DFT results

Al5S6 (C2/m)
functional: DFT (PBEsol)
heat of formation: -0.85 eV per atom

MgPt2 (Pnma)
functional: PET-OMat-S (machine-learned potential)
heat of formation: -0.66 eV per atom

Nb3Ta5N6 (C2/m)
functional: HSE06 hybrid DFT
heat of formation: -1.05 eV per atom

GaPtMg (I4mm)
functional: PET-OMat-S (machine-learned potential)
heat of formation: -0.61 eV per atom

Pb2Se3 (R-3m)
functional: r2SCAN meta-GGA
remark: doubtful: it includes the strain energy of another functional's geometry
heat of formation: -0.35 eV per atom

trirutile Ta2ZnO6
functional: MACE-MPA-0 (machine-learned potential)
heat of formation: -2.71 eV per atom

Ag4MgAs2 (R-3m)
functional: PET-OMat-S (machine-learned potential)
heat of formation: -0.05 eV per atom

BiSc (P213)
functional: DFT (PBEsol)
heat of formation: -0.63 eV per atom

Ga4Nb3 (Immm)
functional: rMS-RPBEl
heat of formation: -0.26 eV per atom

SnCd5S3Te3 (Cm)
functional: DFT (PBEsol)
heat of formation: -0.36 eV per atom

Sn2Fe (Fddd), FM ordering
functional: HSE06 hybrid DFT
remark: doubtful
heat of formation: 0.08 eV per atom

SnCs2H5F (I4mm)
functional: SevenNet-0 (machine-learned potential)
heat of formation: -0.56 eV per atom